First-principles data

crystal, symmetry, case, theory, remark, result
triclinic Cs3RbPd2TeSe3, "P1, triclinic", -, DFT (PBEsol), doubtful, direction-averaged optical dielectric constant 6.889; isotropically averaged refractive index n(λ → ∞) 2.625
trigonal LiInS2, "P3m1, trigonal", -, hybrid DFT (HSE06), -, electron effective mass m* 0.56 m₀
monoclinic HgZnS2, "Cm, monoclinic", -, hybrid DFT (HSE06), -, calculated smallest direct gap 1.526 eV
rhombohedral CdZn4S5, "R3m, rhombohedral", sheared by +1.8% between the [0001] and [11-20] axes, DFT (PBEsol), -, total energy per atom referenced to zero strain 0.502 meV atom⁻¹; tangential stress 0.441 GPa
tetragonal Cu4Sb, "I4/m, tetragonal", -, DFT (PBEsol), without LO-TO splitting, maximum zone-center phonon frequency (no LO-TO splitting) 192 cm-1
hexagonal Ag3AlB8, "P6/mmm, hexagonal", -, DFT (PBEsol), -, E_f 0.34 eV atom⁻¹
V2Pb, I4/mmm, on the lattice of Ta2Pb, r2SCAN+SOC, -, density of states within about 0.2 eV of the Fermi energy 0.816 states/eV per atom; mean Fermi velocity ⟨vF⟩ 2.520 10⁵ m/s
orthorhombic La2AlSi2, "Immm, orthorhombic", at the lattice parameters of La2InSi2, DFT (PBEsol), -, ρ(300 K) 77.9 μΩ cm
rhombohedral Cd2Mg2SeTe3, "R3m, rhombohedral", -, DFT (PBEsol), -, volume per atom 32.2 Å³ per atom
trigonal ZnAl2GeO6, "P-3m1, trigonal", -, rVV10, -, lowest optical-branch frequency at the BZ center (negative for an imaginary mode) 47.70 cm-1
tetragonal Be5Se2Te3, "I-4m2, tetragonal", -, DFT (r2SCAN), -, harmonic mean of the directional hole effective masses 0.340 m₀
tetragonal LaTi2Si2C, "P4/mmm, tetragonal", at the lattice parameters of LaV2Si2C, DFT (LDA), -, calculated electronic band gap 0.00 eV
monoclinic Ta4Ni5Ir3, "C2/m, monoclinic", -, BEEF-vdW, -, density of states within about 0.4 eV of the Fermi energy 0.875 states/eV per atom; mixing energy relative to TaIr2 and TaNi2 in the Cmmm structure 9.208 meV atom⁻¹
tetragonal Cs2TeI4Cl2, "I4/mmm, tetragonal", -, DFT (PBEsol), -, E_f -1.14 eV atom⁻¹
monoclinic HfSeS, "P2/m, monoclinic", -, r2SCAN+rVV10, -, mixing energy relative to HfS2 and HfSe2 in the P-3m1 structure 3.646 meV atom⁻¹
monoclinic Li2GeSeTe, "P2_1/m, monoclinic", -, DFT (PBEsol), without LO-TO splitting, maximum zone-center phonon frequency (no LO-TO splitting) 405 cm-1
hexagonal MgGeO2, "P6_3mc, hexagonal", -, MVS, -, harmonic mean of the directional hole effective masses 1.074 m₀
monoclinic InAlB2N4, "Pm, monoclinic", -, MS1, -, calculated electronic band gap 2.38 eV
TaNbPt2, C2/m, +1.6% biaxial strain in the (001) plane, DFT (PBEsol), -, lowest optical-branch frequency at the BZ center (negative for an imaginary mode) 69.45 cm-1
trigonal CdPb2Se3, "P-3m1, trigonal", -, vdW-DF-C09, -, K0 58 GPa
rhombohedral PbZn3Se4, "R3m, rhombohedral", -, SCAN, -, calculated smallest direct gap 1.451 eV
tetragonal Ag2CdGeS4, "I-4, tetragonal", (001) plane strained biaxially by +0.75%, PBEsol+D3(BJ), -, volume per atom 21.8 Å³ per atom
RuB2, Pmmn, -1% biaxial strain in the (100) plane, PBEsol+DMFT, -, largest long-lived d-shell local moment in the paramagnetic state 0.065 Bohr magnetons; maximum short-time (τ = 0) d-shell moment 1.502 Bohr magnetons; ratio of the quasiparticle effective mass to the band mass 1.071
LaScN2, R3m, -, DFT (PBEsol), -, density of states within about 0.4 eV of the Fermi energy 0.229 states/eV per atom